DFT results

gaseous V(SiMe3)Cl3
functional: PBE0-D3(BJ)
interatomic distance between the central vanadium atom and the silicon atom of the ligand: 2.497 Å
shortest center-to-ligand V-Cl distance: 2.131 Å
longest vanadium-chlorine distance from centre to ligand: 2.151 Å
intrinsic atomic orbital (IAO) charge of the central V atom: 1.00 e
q(V) of the central atom from Bader analysis: 1.43 e

silyl-transfer reaction VOCl$_3$ + Si$_2$H$_6$ → VO(SiH$_3$)Cl$_2$ + SiH$_3$Cl in the gas phase
functional: ωB97X-D3(BJ)
remark: a species has a lower, rearranged form
r_V–Si (new bond in product 1): 2.45 Å
Mayer bond order of the first product's new vanadium–silicon bond: 0.90
Hirshfeld atomic charge of vanadium in product 1: 0.38 e